Simulation summary

Within r2SCAN, Mo4Fe3 (P6/mmm) is found to have a ⟨q_Bader⟩(Mo) of 0.18 e and a ⟨q_Bader⟩(Fe) of -0.25 e.
Within r2SCAN, Y2CoIrAl (Imm2, orthorhombic) is found to have a Fermi-level DOS projected onto Y 4d orbitals (per eV per Y atom) of 0.53, a Fermi-level DOS projected onto Co 3d orbitals (per eV per Co atom) of 0.55, a Fermi-level DOS projected onto Ir 5d orbitals (per eV per Ir atom) of 0.34 and a Fermi-level DOS projected onto Al 3p orbitals (per eV per Al atom) of 0.56.
Within r2SCAN+rVV10, ordered In0.5Ga0.5Se0.5S0.5 (P3m1, trigonal) is found to have a bulk modulus B of 30 GPa.
ordered BaSe0.2S0.8 (Immm, orthorhombic) was studied in r2SCAN+rVV10, where its bulk-to-shear modulus ratio equals 1.75, its longitudinal sound velocity equals 4.23 km s⁻¹, its transverse wave speed c_T equals 2.41 km s⁻¹, its v_m equals 2.68 km s⁻¹, its T_D equals 248 K and its κ_L,min equals 0.49 W/(m·K).
Within r2SCAN, ScZrGe4 (Amm2, orthorhombic) is found to have a ⟨q_Bader⟩(Sc) of 1.50 e, a ⟨q_Bader⟩(Zr) of 1.48 e and a ⟨q_Bader⟩(Ge) of -0.75 e.
C12H8CoN4O2 (P21/c, monoclinic) was studied in r2SCAN+rVV10, where its electric field gradient V_zz at Co equals 11.3 ×10²¹ V/m², its (V_xx − V_yy)/V_zz at the Co site equals 0.79, its Co quadrupolar coupling constant C_Q (absolute value) equals 115 MHz, its highest NQR transition frequency for Co equals 22.9 MHz, its electric field gradient V_zz at O equals 11.1 ×10²¹ V/m² and its (V_xx − V_yy)/V_zz at the O site equals 0.97.
BaCrSeO6 (C2, monoclinic) was studied in r2SCAN, where its m_e* at 18° from [101] equals 9.6 mₑ and its m_e* at 11° from [10−1] equals 32 mₑ.
Within r2SCAN, PuFe2GeC (Cmcm, orthorhombic) is found to have a Pu spin moment magnitude (with SOC) of 4.13 μB and a Fe spin moment magnitude (with SOC) of 2.06 μB.
Within HSE06, AlV4S8 (F-43m) is found to have a calculated electronic band gap of 0.24 eV.
Cu2InF8 (I422) was studied in r2SCAN, where its interband ε_2 at 0.5 eV equals 0.16, its interband ε_2 at 0.75 eV equals 0.00, its interband ε_2 at 1 eV equals 0.04, its interband ε_2 at 1.25 eV equals 0.55, its interband ε_2 at 1.5 eV equals 0.57 and its interband ε_2 at 2 eV equals 0.42.
Within HSE06, K5O2Cl (I4/mcm, tetragonal) is found to have a calculated smallest direct band-gap energy E_g,dir of 2.28 eV and a calculated band gap including spin-orbit coupling of 2.27 eV.
C16H19NO3S (P1, triclinic) was studied in r2SCAN+rVV10, where its effective hole mass m_h parallel to [110] equals 3.5 mₑ.
Within r2SCAN+rVV10, CaZnAsI (R-3m, rhombohedral) is found to have an electron band mass of 0.16 mₑ.
Within r2SCAN, MnCo (Imma, orthorhombic) is found to have a formation energy from the elements of -0.10 eV/atom.
Within HSE06, La2Ni4BiSb3 (P-4m2, tetragonal) is found to have a calculated electronic band gap of 0.00 eV.
Within r2SCAN, KNbO2F2 (P21/m) is found to have a density-of-states mass of conduction electrons of 5.2 mₑ, an effective conduction band density of states (300 K) of 2.9e+20 cm^-3, an energy separation to the next conduction band of 0.20 eV, a hole mass of 4.3 mₑ, a hole density-of-states effective mass of 7.8 mₑ and an effective DOS N_v (T = 300 K) of 5.4e+20 cm^-3.